gaseous BS⁺, triplet, cation of: boron monosulfide / ωB97X-D3(BJ) / distance between B and S 1.703 Å